| formula | symmetry | system | method | result |
|---|---|---|---|---|
| TiZrGe | Cmcm | +1.2% biaxial strain in the (001) plane | PBEsol | longest Ti–neighbour distance in the first coordination sphere 3.395 Å; lattice strain Δd/d_0 of the (001) planes -0.835 % |
| CoBa2HgO4 | P4/mmm | - | MACE-MPA-0 (machine-learned potential) | frequency of the lowest Γ-point optical mode (negative values denote imaginary frequencies) 50.54 cm^-1 |
| NaCl-type indium monotelluride | - | - | PBE+D3 | density of states N(E) averaged over approximately E_F ± 0.2 eV 0.487 states/eV per atom; average band velocity magnitude at E_F 9.496 10⁵ m/s; polarization-averaged intraband plasma energy 6.608 eV; bulk resistivity × MFP, directional mean 11.97 10⁻¹⁶ Ω m² |
| Zr2TiHfO8 | C222 | - | AM05 | volume per atom 13.5 Å³ per atom |